Computed values

With r2SCAN+rVV10, we obtain for Bi1 O6 Pt1 Ti1 in C2 an atomic volume of 12 Å³ per atom.
With r²SCAN, we obtain for C1 Co1 Mg1 in P3 an atomic volume of 14 Å³ per atom.
Calculations on lithium indium diselenide in R-3m with r2SCAN+rVV10 yield an atomic volume of 21 Å³ per atom.
With r²SCAN, we obtain for NbGe6 in P-1 an atomic volume of 20 Å³ per atom.
With r2SCAN+rVV10, we obtain for Al1 Bi3 Cu3 In1 in P1 an atomic volume of 24 Å³ per atom.
With r²SCAN, we obtain for LaMo3N5 in Pma2 an atomic volume of 12 Å³ per atom.
With HSE06+D3, we obtain for Ni2O(SO4)2·9H2O in P1 an atomic volume of 9 Å³ per atom.
With r2SCAN+rVV10, we obtain for Pb2 S1 in P4/nmm an atomic volume of 28 Å³ per atom.
Calculations on Al1 As3 V2 in C2 with r2SCAN+rVV10 yield an atomic volume of 18 Å³ per atom.
With r²SCAN, we obtain for Th2Se3 in Pmc21 an atomic volume of 28 Å³ per atom.
With r²SCAN, we obtain for Co1 Hf1 V2 in R3m an atomic volume of 15 Å³ per atom.
Calculations on Na2 Nb6 O36 Sr2 Te3 W3 in P-3m1 with r²SCAN yield an atomic volume of 14 Å³ per atom.
With r²SCAN, we obtain for Rh3 Si5 in P2/m (spin polarisation off) an atomic volume of 15 Å³ per atom.
Calculations on O6 Sn1 Ti2 in Pbcn with r2SCAN+rVV10 yield an atomic volume of 11 Å³ per atom.
With PBE0, we obtain for Cl2 Li1 Rb1 in P4_12_12 an atomic volume of 29 Å³ per atom.
With r²SCAN, we obtain for Nb3 O6 Sc1 in P-62m an atomic volume of 12 Å³ per atom.